Calculated properties

r²SCAN predicts that ScUS₃ (scandium uranium sulfide) in Cmcm (temperature: 300 K) has a lattice contribution to the thermal conductivity parallel to a of 6.2 W/mK, a lattice thermal conductivity along the b axis of 3.0 W/mK and a c-axis phonon thermal conductivity kph of 3.8 W/mK.
r2SCAN+rVV10 predicts that InAlSb2 in P-4m2 (at 300 K) has a lattice contribution to the thermal conductivity parallel to a of 17 W/mK, a lattice thermal conductivity along the b axis of 17 W/mK and a c-axis phonon thermal conductivity kph of 14 W/mK.
r²SCAN predicts that chalcopyrite NaPN₂ in I4̄2d (temperature: 300 K) has a κ_lat of 18 W/mK, a lattice thermal conductivity κl in the absence of isotopic disorder of 18 W/mK, a lattice thermal conductivity of a polycrystal with 100 nm grains of 10 W/mK, a phonon thermal diffusivity Dph of 7.2 mm²/s, a CV/V of 2.45 MJ/(m³ K) and a heat-capacity-weighted anharmonic phonon linewidth as a percentage of frequency of 1.3.
r²SCAN predicts that MgZnS2 in I-42d (at 600 K) has a lattice contribution to the thermal conductivity parallel to a of 6.5 W/mK, a lattice thermal conductivity along the b axis of 6.5 W/mK and a c-axis phonon thermal conductivity kph of 6.9 W/mK.
r²SCAN predicts that NbSbO4 in Pna21 (at 600 K) has a lattice contribution to the thermal conductivity parallel to a of 1.7 W/mK, a lattice thermal conductivity along the b axis of 1.2 W/mK and a c-axis phonon thermal conductivity kph of 1.5 W/mK.
r²SCAN gives BaCu₂F₈ (barium copper fluoride) in C2 (temperature: 300 K) a lattice contribution to the thermal conductivity parallel to a of 0.82 W/mK, a lattice thermal conductivity along the b axis of 0.64 W/mK and a c-axis phonon thermal conductivity kph of 0.77 W/mK.
r²SCAN predicts that strontium nitride hydride in R3̄m (temperature: 300 K) has a κ_lat of 7.3 W/mK, a lattice thermal conductivity κl in the absence of isotopic disorder of 7.3 W/mK, a lattice thermal conductivity of a polycrystal with 100 nm grains of 4.6 W/mK, a phonon thermal diffusivity Dph of 4.3 mm²/s, a CV/V of 1.70 MJ/(m³ K) and a heat-capacity-weighted anharmonic phonon linewidth as a percentage of frequency of 3.8.
r2SCAN+U gives Ca₂Mo₃O₈ (calcium molybdenum oxide) in P6₃mc (temperature: 300 K) a lattice contribution to the thermal conductivity parallel to a of 7.5 W/mK, a lattice thermal conductivity along the b axis of 7.5 W/mK and a c-axis phonon thermal conductivity kph of 5.0 W/mK.